First-principles data

K2NiO2, (110) film, about 11 Å thick / hybrid DFT (HSE06) / electron affinity: 1.37 eV
SrPtO3 (R-3, #148), (11-20) slab, d_slab = 8.3 Å / r2SCAN+D3(BJ) / electron affinity: 3.64 eV
HgZnS2, (11-20) film, about 8 Å thick (on the ordered crystal's own axes), with Te for the outermost S / PBEsol+D3(BJ) / electron affinity: 3.97 eV
Rb2NaLaF6 (I4/m, #87), (1 0 0) slab, d_slab = 9.5 Å / HISS / electron affinity: 1.22 eV
CsAgSnCl6 (P312), (11-20) surface, 10.2 Å film / DFT-LDA / electron affinity: 5.19 eV
ordered Hf0.5Zr0.5SSe (Pm, #6), two-dimensional (2D) nanosheet, 2 monolayers / HSE06+D3(BJ) (remark: doubtful) / electron affinity: 4.92 eV
WSTe (R3m, #160), two-dimensional (2D) nanosheet, 2 monolayers / PBEsol+D3(BJ)+SOC (remark: doubtful) / electron affinity: 3.21 eV
ordered Mg0.5Cd0.5S0.5Se0.5 (Pmn21, #31), (1 0 0) slab, d_slab = 6.2 Å / DFT (r2SCAN) / electron affinity: 3.42 eV